Computed values

* SrCuF₅ (space group C2/c): DFT-r2SCAN calculated minimum vertical gap between the valence and conduction bands 1.37 eV